DFT results

Q: What does PBE give for Hg3Zr (Pm-3m)?
A: The formation energy per atom is -0.09 eV/atom.

Q: What does r2SCAN give for Al6As8BeZn (F-43m)?
A: The calculated density is 3.93 g/cm^3, the formation energy with respect to competing phases is 85 meV atom⁻¹, the E_coh is 3.55 eV/atom and the N(E_F) is 0.31 per eV per atom.

Task: estimate the r2SCAN+rVV10 result for the zircon-type O4SiTh (100) surface.
Answer: semilocal ionisation potential IP = E_vac − E_V 7.54 eV and electron affinity (semilocal DFT) 1.92 eV

Q: What does r2SCAN give for In3Pt5 (Immm)?
A: The volume is 18.4 Å^3/atom.

In the lab, GeSe (Pnma) shows a formation enthalpy of -50.3 kJ/mol, or -0.261 eV/atom (298.15 K, fluorine combustion calorimetry).
Task: estimate the r2SCAN+rVV10 result for hexagonal GeSe.
Answer: formation energy per atom -0.24 eV/atom

Q: What does r2SCAN give for InNiTm (P-62m) (remark: 4f levels left out)?
A: The calculated band-gap energy is 0.00 eV.

Task: estimate the PBE-D3(BJ) result for SiO2 with the OFF topology at a temperature of 355 K and a pressure of 1 bar.
Answer: energy relative to quartz 12.7 kJ/mol per T

Task: estimate the r2SCAN result for the (10-14) surface of RaPaN2 (R-3m).
Answer: vacuum work function 2.52 eV

Task: estimate the PBE spin-spin tensor result for NV⁻ in strained 3C-SiC (3 back-site Sn atoms, ε = (−0.3, −0.3, −2)%).
Answer: D 1507 MHz

Task: estimate the r2SCAN+rVV10 result for Cd2I6Sr (P-31m).
Answer: volume 39.3 Å^3/atom

Q: What does the study of a defect in HSE06 (on r2SCAN's structures) give for a fluorine-for-oxygen substitution (F_O) in NaO2Y (R-3m)?
A: The donor charge transition level below the conduction band edge in HSE06 is 0.13 eV and the depth of the deepest CTL from the closest band edge (HSE06 hybrid functional) is 0.13 eV.

Task: estimate the HSE06 (33% exact exchange in cubic BN) with charge corrections result for BP, doped with 10^19.8 cm⁻³ Be, grown at 1100 °C with anion share 0.25.
Answer: acceptor energy level 0.0820 eV

Task: estimate the VASP (mBJ) result for 0.92 µm of Ga2AsP, doped to 1e15 cm⁻³.
Answer: breakdown voltage 43.7 V, electron drift velocity v_d at breakdown 0.570 10⁷ cm/s and field at which the hole ionization coefficient β equals 10⁴ cm⁻¹ 0.468 MV/cm

Q: What does HSE06 give for La3S3Sb (R3c)?
A: The calculated E_g^dir is 0.97 eV.

Task: estimate the r2SCAN+rVV10 result for the PdTh (001) surface (Pnma).
Answer: surface energy per unit area 1.46 J/m2

Q: What does VASP (PBEsol with hybrid band edges) give for 10^18.8 cm⁻³ Be-doped GaAs from growth at 800 °C and anion share 1 (remark: in holes, at the solubility limit)?
A: The log10 of the doping limit per cubic centimeter is 19.70.

Task: estimate the PBE hop and exchange barriers with kinetic Monte Carlo result for Pd on Pd(100), at 325 K and 0.02 ML/s.
Answer: proportion of atoms substituted into the seed layer by exchange 0.0 %

Task: estimate the r2SCAN result for HfZr2Ga5Bi2 (I4/mmm).
Answer: incompressibility 96 GPa

Task: estimate the DFT code (PBEsol) result for TiN: the TiN(001) surface with 1 Al and 2 H added, structure 1c4712.
Answer: energy relative to the starting structure -1.07 eV

Q: What does r2SCAN give for TaO(PO4) (C2/c)?
A: The net spin moment is 0.00 μB per atom.

Task: estimate the r2SCAN+rVV10 result for LuInF6 (R-3).
Answer: m*_DOS,e 0.58 mₑ, effective electron mass m_n* in the direction of lowest mass 0.57 mₑ, electron effective mass in the heaviest direction 0.60 mₑ, splitting between the lowest and next conduction bands at the conduction band minimum 3.77 eV, density of states effective mass of holes m_dh 33.91 mₑ and effective hole mass m_h* along the direction of smallest mass 17.88 mₑ

Q: What does VASP (PBEsol) give for H in Cu with 10000 ppm Ti at 150 °C?
A: The migration energy is 0.410 eV and the binding energy of the trap is 0.100 eV.

Task: estimate the DFT code (PBE) result for Ir(111) at 300 °C and 100 Pa (remark: counted from water less hydrogen).
Answer: energy of O* 0.98 eV

Q: What does our DFT code (PBEsol) give for MoS2: monolayer MoS2 with 1 C and 1 H added, and 3 S removed, structure 3bc8c1?
A: The energy relative to the starting structure is 0.27 eV.